According to HSE06, Ga3AlNP3 (Pmm2) (remark: without LO-TO splitting) has a highest Γ-point phonon frequency of 518 cm⁻¹.